formula  space group  system  method  total magnetic moment per atom [Bohr magnetons per atom]
F3V  Pm-3m, no. 221  spins parallel  DFT-LDA  0.50